Calculations on monoclinic Na2RuO4 (sodium ruthenium oxide) (No. 14) with r2SCAN shifted to the HSE06 gap yield a refractive index (589 nm, 18° from c) of 2.20, a RI at 589 nm (vibration direction 47° from a) of 2.21 and a refractive index n along [010] at λ = 589 nm of 2.52. With r2SCAN shifted to the HSE06 gap with spin–orbit coupling, we obtain for tetragonal Ba2Ca2BiSbS (No. 107) a n_⊥c (λ = 589 nm) of 3.52 and a refractive index along the c axis at 589 nm of 3.79. With r2SCAN+rVV10 shifted to the HSE06 gap, we obtain for C6H4N2O (P21/c) a RI at 589 nm (vibration direction 37° from a) of 1.60, a refractive index n along [010] at λ = 589 nm of 2.22 and a refractive index (589 nm, 36° from c) of 2.30. With r2SCAN+rVV10 shifted to the HSE06 gap, we obtain for monoclinic C13H14Br2Ti (No. 15) a refractive index (589 nm, 16° from c) of 1.93, a refractive index n along [010] at λ = 589 nm of 1.93 and a RI at 589 nm (vibration direction 38° from a) of 1.96. With r2SCAN shifted to the HSE06 gap, we obtain for monoclinic Ba2IrO4 (barium iridium oxide) (No. 14) a n (λ = 589 nm, E at 4° to b) of 2.17, a refractive index n for 589 nm light polarised almost normal to the a–b plane of 2.22 and a RI at 589 nm (vibration direction 3° from a) of 2.41. With r2SCAN+rVV10 shifted to the HSE06 gap, we obtain for wurtz-stannite AgCd2GaSe4 a n_a(589 nm) of 2.77, a refractive index n along [010] at λ = 589 nm of 2.73 and a refractive index along the c axis at 589 nm of 2.80. Measurements on CrN (Fm-3m) find a refractive index of 1.6 (film, at 248 nm). Calculations on hexagonal CrN (chromium nitride) (No. 194) with r2SCAN shifted to the HSE06 gap yield a n_⊥c (λ = 589 nm) of 3.82 and a refractive index along the c axis at 589 nm of 4.92. Experiment gives LiAlO2 (γ, P41212) a refractive index of 1.6197 (single crystal, at 633 nm, in the basal plane) and a refractive index of 1.6014 (single crystal, at 633 nm, along c). Calculations on LiAlO2 (I41/amd) with r2SCAN shifted to the HSE06 gap yield a n_⊥c (λ = 589 nm) of 1.70 and a refractive index along the c axis at 589 nm of 1.71. With r2SCAN+rVV10 shifted to the HSE06 gap, we obtain for monoclinic K2TiI4Cl2 (No. 12) a principal refractive index at 589 nm (axis close to the bc-plane normal) of 2.35, a refractive index (589 nm, 9° from c) of 2.98 and a refractive index n along [010] at λ = 589 nm of 3.57. Calculations on C10H14Cl2F5N3Ti (C2/c) with r2SCAN+rVV10 shifted to the HSE06 gap yield a refractive index (589 nm, 27° from c) of 1.58, a RI at 589 nm (vibration direction 46° from a) of 1.75 and a refractive index n along [010] at λ = 589 nm of 1.99. Calculations on C9H14O2 (P21) with r2SCAN+rVV10 shifted to the HSE06 gap yield a RI at 589 nm (vibration direction 33° from a) of 1.58, a refractive index (589 nm, 28° from c) of 1.63 and a refractive index n along [010] at λ = 589 nm of 1.65. With r2SCAN+rVV10 shifted to the HSE06 gap, we obtain for P2N6H10S (P21/c) a refractive index (589 nm, 14° from c) of 1.75, a refractive index n along [010] at λ = 589 nm of 1.79 and a RI at 589 nm (vibration direction 31° from a) of 1.79. Calculations on monoclinic MnV2O4 (manganese vanadium oxide) (No. 14) with r2SCAN+U shifted to the HSE06 gap yield a RI at 589 nm (vibration direction 30° from a) of 2.28, a refractive index n along [010] at λ = 589 nm of 2.35 and a refractive index (589 nm, 16° from c) of 2.45. Calculations on monoclinic CuInMo2O8 (copper indium molybdenum oxide) (No. 15) with r2SCAN shifted to the HSE06 gap yield a refractive index (589 nm, 30° from c) of 2.99, a refractive index n along [010] at λ = 589 nm of 3.12 and a RI at 589 nm (vibration direction 29° from a) of 3.60. Calculations on orthorhombic Li2MnSiSe4 (No. 31) with r2SCAN shifted to the HSE06 gap yield a n_a(589 nm) of 2.32, a refractive index n along [010] at λ = 589 nm of 2.27 and a refractive index along the c axis at 589 nm of 2.32. Calculations on rhombohedral Ge8Te7Se (No. 160) with r2SCAN+rVV10 shifted to the HSE06 gap yield a n_⊥c (λ = 589 nm) of 5.59 and a refractive index along the c axis at 589 nm of 6.21. With r2SCAN+rVV10 shifted to the HSE06 gap, we obtain for LiTl2CuSe2 (Ibam) a n_a(589 nm) of 4.42, a refractive index n along [010] at λ = 589 nm of 3.92 and a refractive index along the c axis at 589 nm of 4.18. Calculations on monoclinic V4OF11 (No. 5) with r2SCAN+U shifted to the HSE06 gap yield a refractive index n along [010] at λ = 589 nm of 1.77, a refractive index (589 nm, 51° from c) of 1.78 and a RI at 589 nm (vibration direction 34° from a) of 2.72. Calculations on RbSeO3F (Pnma) with r2SCAN shifted to the HSE06 gap yield a n_a(589 nm) of 1.56, a refractive index n along [010] at λ = 589 nm of 1.62 and a refractive index along the c axis at 589 nm of 1.61. With r2SCAN+rVV10 shifted to the HSE06 gap, we obtain for trigonal Cs3TlCa2Cl9 (cesium thallium calcium chloride) (No. 164) a n_⊥c (λ = 589 nm) of 1.79 and a refractive index along the c axis at 589 nm of 1.81. With r2SCAN+U+rVV10 shifted to the HSE06 gap, we obtain for monoclinic ZnCo2Cl6 (zinc cobalt chloride) (No. 15) a refractive index (589 nm, 45° from c) of 1.77, a refractive index n along [010] at λ = 589 nm of 1.80 and a RI at 589 nm (vibration direction 18° from a) of 1.81. Calculations on tetragonal Li2PbSiS4 (No. 121) with r2SCAN shifted to the HSE06 gap with spin–orbit coupling yield a n_⊥c (λ = 589 nm) of 2.99 and a refractive index along the c axis at 589 nm of 2.90. With r2SCAN+rVV10 shifted to the HSE06 gap, we obtain for monoclinic CsKTiSeS2 (No. 12) a refractive index n along [010] at λ = 589 nm of 2.06, a refractive index (589 nm, 5° from c) of 2.29 and a principal refractive index at 589 nm (axis close to the bc-plane normal) of 2.33. Calculations on tetragonal CrTiTaO6 (chromium titanium tantalum oxide) (No. 102) with r2SCAN+U shifted to the HSE06 gap yield a n_⊥c (λ = 589 nm) of 2.31 and a refractive index along the c axis at 589 nm of 2.46.